Relaxed structures from a DFT study of randomly placed Cu atoms on Co sites in CoSi2 (Fm-3m); 12.1 per 100 lattice sites, or 36% of the Co sites

They can include metastable forms, forms that only their symmetry keeps from distorting, and reference structures, such as a clean host or a free molecule. Many lattices were held, and may come from another functional. Learned potentials proposed many of the starting structures, and made any amorphous part.

A periodic cell (44 Co, 25 Cu and 138 Si atoms), relaxed in PBEsol with the lattice free:
207
Lattice="5.36 -8.0489 8.0573 -10.7792 -8.0904 -2.6879 8.0852 -8.0754 -10.8" pbc="T T T"
Si -1.298 -14.879 -12.142
Co -0.007 -16.15 -10.805
Cu -2.677 -13.469 -10.794
Co 2.694 -13.465 -10.805
Co 5.396 -10.766 -10.797
Si 4.029 -12.127 -9.561
Si -1.33 -17.486 -9.472
Si 1.344 -17.469 -9.466
Si 3.966 -14.88 -9.525
Si 1.341 -14.813 -9.465
Si 1.319 -12.174 -9.501
Si 6.796 -9.465 -9.475
Si 4.046 -9.447 -9.507
Si -3.994 -14.867 -9.424
Si -1.27 -14.868 -9.409
Si -1.269 -12.109 -9.447
Co -0.013 -18.853 -8.099
Co -2.705 -16.154 -8.103
Co 2.674 -16.141 -8.109
Cu -5.357 -13.478 -8.083
Cu 5.357 -13.461 -8.127
Co -0.012 -13.45 -8.097
Cu -2.684 -10.757 -8.095
Cu 2.691 -10.772 -8.108
Co 8.081 -10.768 -8.115
Cu 5.384 -8.096 -8.088
Si 1.362 -20.1 -6.777
Si 4.051 -20.096 -6.775
Si 1.348 -17.476 -6.772
Si 4.012 -17.495 -6.781
Si -1.302 -17.447 -6.812
Si 1.294 -14.862 -6.819
Si 3.997 -14.896 -6.778
Si -1.32 -14.837 -6.803
Si 1.279 -12.118 -6.777
Si 6.727 -12.039 -6.794
Si 9.439 -12.004 -6.793
Si -4.016 -14.897 -6.712
Si 6.665 -14.84 -6.74
Si -6.704 -12.088 -6.708
Si -4.037 -12.068 -6.69
Si -1.294 -12.12 -6.749
Si 4.047 -12.105 -6.731
Si 6.8 -9.467 -6.724
Si -4.066 -9.378 -6.686
Si -1.316 -9.395 -6.72
Si 1.3 -9.395 -6.722
Si 4.02 -9.42 -6.674
Si 3.977 -6.745 -6.733
Co 2.651 -24.177 -5.437
Co 2.685 -18.85 -5.422
Co -0.022 -16.135 -5.401
Co 5.371 -16.132 -5.435
Cu -2.699 -13.457 -5.375
Cu 2.679 -13.467 -5.425
Cu 8.069 -13.451 -5.429
Co -5.391 -10.786 -5.41
Co -0.003 -10.788 -5.407
Co 5.369 -10.78 -5.428
Co -2.684 -8.079 -5.403
Co 2.686 -8.076 -5.394
Si 1.332 -20.087 -4.093
Si 4.055 -20.105 -4.093
Si 6.763 -20.133 -4.054
Si 9.336 -17.56 -4.054
Si -1.285 -17.499 -4.083
Si 1.366 -17.485 -4.086
Si 4.024 -17.471 -4.099
Si 6.696 -17.498 -4.083
Si 1.357 -14.871 -4.089
Si -1.33 -14.833 -4.079
Si 12.146 -14.778 -4.098
Si 1.346 -12.071 -4.072
Si 6.647 -12.109 -4.066
Si 9.426 -12.034 -4.109
Si -1.408 -9.461 -4.099
Si 1.367 -9.469 -4.096
Si 6.672 -9.386 -4.119
Si 1.342 -6.808 -4.082
Si 1.317 -4.007 -4.053
Si 6.661 -14.859 -4.017
Si 9.356 -14.86 -4.039
Si -4.136 -14.787 -4.037
Si 4.07 -14.839 -4.041
Si -6.713 -12.065 -4.002
Si -4.098 -12.054 -3.978
Si 4.043 -12.078 -4.023
Si -1.364 -12.033 -4.043
Si -9.371 -9.382 -3.976
Si -6.717 -9.426 -4.015
Si -4.066 -9.401 -4.032
Si 4.028 -9.447 -4.027
Si -1.452 -6.757 -4.035
Si 4.048 -6.816 -4.041
Si -4.054 -6.748 -4.024
Co -0.029 -18.846 -2.716
Co 5.354 -18.834 -2.735
Cu -2.717 -16.153 -2.71
Co 8.064 -16.152 -2.718
Co 2.681 -16.119 -2.73
Co -5.416 -13.46 -2.711
Cu -0.011 -13.46 -2.697
Co 5.377 -13.44 -2.732
Cu 10.744 -13.438 -2.74
Co -8.095 -10.779 -2.704
Co -2.697 -10.761 -2.711
Co 2.657 -10.787 -2.701
Cu 8.054 -10.738 -2.731
Co -5.39 -8.076 -2.697
Cu -0.025 -8.099 -2.703
Co 5.386 -8.072 -2.701
Co -2.679 -5.398 -2.697
Cu 2.671 -5.38 -2.726
Si 1.323 -20.122 -1.408
Si -1.289 -17.478 -1.352
Si 1.312 -17.434 -1.428
Si 4.057 -17.435 -1.439
Si 6.654 -17.447 -1.437
Si 4.068 -14.811 -1.424
Si 6.703 -14.797 -1.383
Si 9.317 -14.801 -1.373
Si 12.12 -14.814 -1.398
Si -4.076 -12.08 -1.363
Si 1.354 -12.082 -1.37
Si 4.078 -12.072 -1.407
Si 6.678 -12.15 -1.352
Si -6.693 -12.047 -1.402
Si -6.742 -9.41 -1.353
Si -1.467 -9.408 -1.367
Si 1.4 -9.417 -1.37
Si 4.017 -9.418 -1.367
Si 6.643 -9.426 -1.373
Si -4.052 -6.741 -1.367
Si -4.044 -4.078 -1.37
Si 1.358 -14.869 -1.347
Si -1.373 -14.797 -1.275
Si -4.104 -14.735 -1.32
Si -1.453 -12.094 -1.345
Si 9.394 -12.086 -1.325
Si -9.408 -9.432 -1.332
Si -4.085 -9.417 -1.349
Si -6.672 -6.797 -1.301
Si 4.055 -6.758 -1.326
Si -1.413 -6.705 -1.321
Si 1.312 -6.725 -1.315
Si -1.41 -4.085 -1.311
Si 1.339 -4.02 -1.267
Co -0.012 -16.137 -0.029
Co 5.357 -16.131 -0.037
Co -2.704 -13.449 -0.036
Cu 2.68 -13.441 -0.012
Co 8.077 -13.44 -0.028
Co -5.413 -10.763 -0.012
Cu -0.029 -10.754 -0.008
Co 5.382 -10.761 -0.015
Co -2.695 -8.084 0.002
Co 2.662 -8.057 -0.034
Co -0.005 -5.383 -0.002
Si 6.729 -14.821 1.246
Si 6.72 -12.111 1.245
Si 4.007 -14.865 1.302
Si -3.985 -14.796 1.289
Si -1.363 -14.789 1.346
Si 9.393 -12.082 1.272
Si -6.729 -11.993 1.324
Si -4.007 -12.044 1.259
Si 4.008 -12.014 1.31
Si -4.094 -9.416 1.336
Si 1.395 -9.407 1.316
Si 4.019 -9.39 1.3
Si 6.623 -9.371 1.32
Si -1.388 -6.717 1.257
Si 1.35 -6.709 1.273
Si 4.06 -6.746 1.268
Si -1.314 -4.002 1.307
Si 1.316 -3.966 1.305
Si -1.327 -17.4 1.39
Si 1.269 -14.826 1.382
Si -1.415 -12.158 1.376
Si 1.307 -12.122 1.423
Si -1.468 -9.438 1.358
Co -2.72 -16.127 2.688
Cu -5.371 -13.423 2.664
Co -0.028 -13.45 2.67
Cu 5.348 -13.443 2.666
Co -2.714 -10.779 2.681
Co 2.663 -10.751 2.659
Cu 8.046 -10.711 2.67
Cu -0.028 -8.077 2.677
Co 5.37 -8.043 2.682
Cu 2.71 -5.352 2.672
Si 4.013 -9.413 3.923
Si -4.023 -14.838 4.021
Si -1.311 -14.832 3.987
Si -1.315 -12.086 3.996
Si 1.299 -12.138 4.042
Si 3.908 -12.096 4.029
Si 1.298 -9.532 4.033
Si 1.329 -6.705 3.986
Si 4.095 -6.716 3.987
Si -1.441 -9.478 4.082
Si 6.723 -9.296 4.051
Cu 2.666 -8.069 5.349
Cu -2.695 -13.446 5.371
Co -0.034 -10.761 5.37
Cu 5.348 -10.731 5.372
Si 4.013 -9.413 6.79

A periodic cell (44 Co, 25 Cu and 138 Si atoms), relaxed in PBEsol with the lattice free:
207
Lattice="8.0618 8.0462 -5.3531 -10.7865 8.0773 -2.6862 0.0039 8.0911 13.4562" pbc="T T T"
Si -1.425 14.737 -6.734
Si -4.07 14.768 -6.711
Cu -0.023 10.745 -5.352
Co -2.707 13.44 -5.354
Si 4.093 6.77 -4.097
Si 3.963 12.043 -4.058
Si -4.079 14.727 -4.071
Si -1.433 9.41 -4.021
Si 1.413 9.42 -4.03
Si 4.035 9.398 -4.031
Si 6.707 9.371 -4.02
Si -4.021 9.457 -4.041
Si -6.677 12.075 -4.007
Si -4.045 12.087 -4.021
Si -1.408 12.13 -3.968
Si 1.328 12.135 -3.953
Si -1.373 14.694 -4.016
Si 1.356 14.74 -3.945
Cu 2.693 5.381 -2.695
Co 5.373 8.049 -2.668
Co -10.78 8.075 -2.683
Cu -5.404 8.067 -2.67
Cu -0.013 8.073 -2.693
Co -8.096 10.747 -2.696
Co -2.694 10.738 -2.679
Co 2.66 10.749 -2.67
Co -5.403 13.447 -2.685
Co -0.041 13.454 -2.668
Cu -2.707 16.113 -2.671
Si -1.434 4.011 -1.358
Si -1.452 6.748 -1.356
Si 1.339 6.737 -1.371
Si -9.503 9.434 -1.364
Si 4.022 9.408 -1.436
Si 6.7 9.362 -1.387
Si -6.685 12.065 -1.394
Si -4.025 12.102 -1.355
Si 1.386 3.976 -1.328
Si -4.032 4.069 -1.305
Si -6.754 6.666 -1.32
Si -4.026 6.69 -1.305
Si 4.119 6.7 -1.348
Si -6.744 9.477 -1.338
Si -4.01 9.46 -1.298
Si -1.402 9.475 -1.276
Si 1.292 9.519 -1.334
Si -1.374 12.102 -1.318
Si 1.289 12.131 -1.323
Si 3.9 12.114 -1.343
Si -4.072 14.725 -1.305
Si -1.314 14.731 -1.258
Si 1.311 14.757 -1.297
Si -4.046 17.475 -1.28
Si -1.377 17.445 -1.235
Co -2.695 2.699 -0.007
Co -5.41 5.387 0.008
Cu -0.006 5.373 -0.013
Cu -8.095 8.074 0
Co -2.712 8.069 0.003
Cu 2.668 8.071 -0.003
Co -5.403 10.753 0.003
Co -0.02 10.763 0.028
Cu 5.341 10.758 0.014
Co 2.673 13.438 0.028
Cu -8.068 13.456 0.023
Co -2.712 13.455 0.012
Co -0.022 16.147 0.035
Co -5.42 16.164 -0.009
Co -2.72 18.813 0.028
Si -1.377 3.955 1.341
Si 4.119 6.703 1.331
Si -4.107 6.777 1.316
Si -1.388 6.806 1.34
Si -9.455 9.427 1.317
Si -6.644 9.377 1.343
Si -6.671 12.076 1.306
Si -3.978 12.056 1.282
Si -1.363 12.122 1.34
Si 1.261 12.169 1.314
Si -3.986 14.838 1.294
Si 1.369 3.957 1.353
Si 1.317 6.738 1.397
Si -4.026 9.423 1.357
Si -1.395 9.445 1.357
Si 1.235 9.443 1.357
Si 4.02 9.4 1.383
Si -9.459 12.12 1.366
Si 3.988 12.195 1.378
Si -1.357 14.776 1.372
Si 1.327 14.786 1.377
Si 3.976 14.792 1.4
Si -6.721 14.879 1.367
Si -1.408 17.428 1.364
Si 1.311 17.393 1.389
Si -4.034 17.462 1.352
Si -1.42 20.175 1.373
Si 6.69 12.077 1.463
Co -0.004 2.722 2.737
Cu -2.721 5.389 2.678
Co -5.391 8.074 2.704
Co -0.008 8.051 2.698
Cu -8.069 10.749 2.693
Co -2.712 10.777 2.726
Cu 2.661 10.769 2.716
Co 5.356 13.414 2.734
Cu -5.379 13.459 2.701
Co -0.015 13.451 2.718
Co -2.733 16.148 2.729
Co 2.661 16.163 2.722
Cu -0.028 18.818 2.729
Cu -5.403 18.851 2.735
Co -2.718 21.521 2.72
Si -1.356 4.05 4.024
Si -1.388 6.794 4.038
Si -4.006 9.359 4.009
Si -1.394 9.397 3.993
Si 1.313 9.37 4.043
Si -3.999 12.08 4.024
Si -1.349 12.121 3.965
Si 1.332 12.209 4.045
Si -6.789 14.827 4.042
Si -4.001 14.829 4.031
Si -1.281 14.856 4.008
Si -4.105 6.776 4.089
Si 1.346 6.787 4.064
Si -6.713 9.324 4.05
Si 4.054 9.397 4.058
Si -9.444 12.103 4.111
Si -6.757 12.122 4.08
Si 6.765 12.125 4.056
Si 4.023 12.175 4.086
Si 6.634 14.732 4.138
Si 1.342 14.803 4.061
Si 4.003 14.81 4.066
Si 1.335 17.416 4.07
Si -6.796 17.522 4.065
Si -3.981 17.532 4.065
Si -1.398 17.458 4.101
Si -4.036 20.249 4.124
Si -1.408 20.211 4.1
Cu -0.026 5.412 5.426
Co -2.686 8.069 5.393
Co 2.694 8.099 5.396
Cu -5.384 10.763 5.398
Cu -0.011 10.78 5.384
Co 2.68 13.433 5.394
Co -8.078 13.453 5.382
Cu -2.682 13.468 5.407
Co 5.369 16.145 5.411
Cu -5.383 16.153 5.4
Co -0.011 16.168 5.409
Co -2.712 18.847 5.398
Cu 2.675 18.829 5.415
Co -0.01 21.508 5.424
Si -1.416 9.422 6.721
Si 1.383 9.446 6.734
Si -9.444 14.727 6.747
Si -6.741 14.753 6.738
Si 1.36 14.8 6.71
Si 4.023 14.795 6.735
Si -1.397 17.48 6.711
Si -1.425 20.205 6.738
Si -1.462 6.741 6.778
Si 1.402 6.744 6.754
Si -4.009 9.37 6.765
Si -4.037 12.107 6.815
Si -1.33 12.132 6.803
Si -6.746 12.155 6.752
Si 1.382 12.158 6.773
Si 4.002 12.172 6.792
Si -4.017 14.826 6.824
Si 6.703 14.793 6.771
Si -1.291 14.862 6.785
Si 1.33 17.419 6.755
Si 4.065 17.442 6.787
Si -6.72 17.559 6.756
Si -4.002 17.557 6.793
Si -4.055 20.209 6.764
Si 1.329 20.221 6.777
Cu -0.012 8.075 8.097
Co 2.685 10.745 8.109
Co -2.685 10.767 8.069
Co -5.398 13.467 8.079
Co -0.004 13.456 8.087
Co 5.363 13.452 8.098
Cu -8.091 16.138 8.09
Co -2.703 16.16 8.101
Co 2.678 16.159 8.088
Co -5.404 18.828 8.09
Si 1.342 14.813 9.324
Si -4.02 9.389 9.399
Si -1.431 9.432 9.441
Si 1.361 9.435 9.421
Si -4.001 12.147 9.41
Si 1.347 12.128 9.359
Si 4.1 12.088 9.404
Si -6.745 12.165 9.431
Si -1.391 12.151 9.401
Si -6.737 14.754 9.441
Si -4.01 14.781 9.425
Si -1.389 14.774 9.389
Si -6.732 17.553 9.433
Si -9.498 14.761 9.48
Cu -0.004 10.764 10.775
Co -2.694 13.461 10.777
Si -1.4 9.368 12.173
Si 1.338 9.396 12.183

A periodic cell (44 Co, 25 Cu and 138 Si atoms), relaxed in PBEsol with the lattice free:
207
Lattice="10.7518 -2.6991 8.0839 2.686 13.4798 -0.0028 -5.3612 2.6911 13.451" pbc="T T T"
Si 1.345 4.049 1.343
Si 1.41 1.412 1.389
Si 1.291 6.678 1.356
Si 4.051 12.156 1.402
Co 2.685 0.001 2.677
Co -0.001 2.686 2.712
Co 2.679 5.399 2.702
Co 2.696 10.784 2.653
Si 1.345 6.743 3.943
Si 4.047 1.339 4.025
Si -1.282 1.357 4.004
Si 1.427 1.375 3.991
Si 1.389 4.006 3.978
Si 3.995 3.987 3.982
Si 4.031 6.708 3.965
Si 6.691 6.771 4.025
Si 1.324 9.44 3.957
Si 4.061 9.477 3.998
Si 6.679 9.499 4.014
Si 1.355 12.033 4.027
Si 4.099 12.094 3.986
Si 6.712 12.155 4.033
Co 5.364 -0.006 5.386
Co 2.685 2.708 5.377
Cu -0.008 5.423 5.374
Cu 5.389 5.379 5.381
Cu 2.707 8.074 5.369
Cu 8.065 8.085 5.386
Co 0.026 10.747 5.379
Co 5.367 10.785 5.402
Cu 2.707 13.451 5.367
Si 6.692 -1.252 6.708
Si 1.44 1.351 6.697
Si 4.058 1.36 6.698
Si 6.711 1.359 6.704
Si 1.427 4.046 6.708
Si 4.028 3.988 6.749
Si 1.333 9.446 6.691
Si 4.098 9.422 6.732
Si 6.66 9.441 6.734
Si 1.279 12.111 6.721
Si 4.095 12.121 6.729
Si 6.687 12.193 6.68
Si -1.326 1.311 6.757
Si 9.357 1.427 6.784
Si 6.772 3.991 6.783
Si 9.407 4.038 6.752
Si -1.346 4.086 6.773
Si 1.382 6.715 6.762
Si 4.062 6.72 6.8
Si 6.737 6.715 6.82
Si 9.443 6.663 6.783
Si -1.385 6.762 6.76
Si 9.424 9.395 6.761
Co 2.662 0.004 8.097
Co 8.072 -0.02 8.071
Cu 0.018 2.711 8.091
Co 5.384 2.703 8.065
Co 10.757 2.687 8.07
Co 2.692 5.401 8.055
Co 8.06 5.389 8.067
Cu 0.007 8.097 8.085
Co 5.385 8.084 8.057
Co 10.737 8.092 8.067
Cu 2.682 10.756 8.077
Cu 8.061 10.777 8.081
Co 0.044 13.485 8.073
Si 4.07 1.371 9.316
Si 6.788 1.429 9.343
Si 6.763 -1.327 9.38
Si 9.445 -1.264 9.428
Si 1.372 1.336 9.418
Si 9.432 1.367 9.411
Si 9.395 4.039 9.385
Si 1.371 4.138 9.429
Si 4.109 4.115 9.368
Si 6.735 4.062 9.416
Si 4.055 6.737 9.443
Si 6.724 6.716 9.434
Si 9.382 6.702 9.423
Si 12.028 6.739 9.436
Si 12.096 9.356 9.404
Si -1.351 12.119 9.398
Si 1.278 12.117 9.418
Si 4.068 12.093 9.418
Si 6.648 12.117 9.403
Si -1.4 1.371 9.451
Si -1.369 4.102 9.498
Si -1.343 6.712 9.499
Si 1.4 6.71 9.492
Si 9.388 9.329 9.453
Si 1.345 9.415 9.512
Si 4.08 9.367 9.457
Si 6.681 9.357 9.48
Si -1.381 9.485 9.471
Cu 5.389 -0.001 10.742
Co -2.704 2.702 10.772
Cu 2.713 2.729 10.755
Co 8.066 2.694 10.765
Co 0.028 5.384 10.766
Co 5.376 5.39 10.774
Co 10.748 5.373 10.766
Co -2.675 8.088 10.761
Co 2.694 8.091 10.758
Co 8.059 8.079 10.784
Co 0.018 10.779 10.779
Co 5.372 10.775 10.769
Cu 10.758 10.764 10.772
Cu 2.683 13.473 10.806
Si 9.43 1.378 12.014
Si 6.676 4.024 12.044
Si 9.381 4.06 12.006
Si -1.368 12.098 12.037
Si 1.338 1.419 12.15
Si 4.066 1.387 12.109
Si 6.746 1.422 12.09
Si -1.36 1.459 12.138
Si -3.928 4.087 12.127
Si -1.315 4.078 12.141
Si -1.319 6.728 12.133
Si 1.356 6.737 12.123
Si 4.018 6.735 12.098
Si 6.661 6.782 12.055
Si 9.433 6.764 12.056
Si 4.08 9.345 12.076
Si -1.308 9.365 12.087
Si 1.321 9.355 12.092
Si 6.725 9.412 12.138
Si 6.739 12.028 12.102
Si 1.313 12.063 12.116
Si 4.063 12.057 12.103
Si 9.392 12.106 12.138
Si -1.336 14.817 12.051
Si 1.314 4.122 12.185
Si 4.063 4.128 12.152
Si -3.957 6.785 12.171
Si 9.363 9.353 12.175
Cu -5.352 2.706 13.444
Co 5.366 2.673 13.445
Cu 8.046 5.398 13.441
Cu -2.698 10.76 13.443
Cu 5.389 13.475 13.436
Cu 8.092 0.004 13.471
Co 0.022 2.688 13.454
Co -2.679 5.394 13.459
Co 2.692 5.397 13.481
Co 0.008 8.083 13.46
Co 5.375 8.07 13.483
Cu 2.699 10.745 13.477
Co 8.099 10.796 13.462
Cu 0.005 13.466 13.455
Si 4.02 6.722 14.733
Si 4.024 1.399 14.809
Si 6.708 1.401 14.81
Si 1.34 4.044 14.831
Si 3.978 4.014 14.768
Si 6.685 3.999 14.775
Si -1.317 4.065 14.802
Si -1.345 6.718 14.795
Si 1.284 6.682 14.759
Si 6.723 6.815 14.811
Si 9.393 6.803 14.798
Si -1.331 9.367 14.81
Si 1.28 9.391 14.789
Si 4.123 9.417 14.81
Si 6.756 9.423 14.804
Si 9.409 9.421 14.819
Si 6.729 12.049 14.794
Si 9.42 12.045 14.842
Si -1.352 12.082 14.844
Si 1.319 1.405 14.852
Si 1.347 12.136 14.874
Si 4.035 12.138 14.854
Si 1.397 14.889 14.851
Co 8.061 2.716 16.144
Co 8.082 8.067 16.145
Co 0.016 10.763 16.144
Co 5.383 10.796 16.142
Co 2.7 13.477 16.135
Cu 5.379 -0.019 16.169
Co 2.717 2.676 16.166
Co 0.013 5.389 16.15
Cu 5.378 5.387 16.151
Cu 2.699 8.077 16.163
Si 4.026 12.143 17.427
Si 6.796 1.349 17.503
Si 1.288 1.399 17.457
Si 4.012 1.376 17.477
Si 1.327 4.033 17.492
Si 3.955 4.053 17.502
Si 6.796 4.075 17.516
Si 1.338 6.63 17.485
Si 6.771 6.778 17.533
Si 4.138 9.429 17.506
Si 6.751 9.408 17.48
Si 6.737 12.024 17.507
Si 9.447 12.063 17.531
Si 4.053 6.733 17.576
Cu 5.391 2.716 18.846
Co 2.7 5.397 18.826
Co 5.388 8.077 18.831
Cu 5.382 13.471 18.843
Co 8.078 10.77 18.852
Si 6.676 6.692 20.149
Si 6.686 9.433 20.142
Si 4.031 1.386 20.209
Si 6.742 12.048 20.189
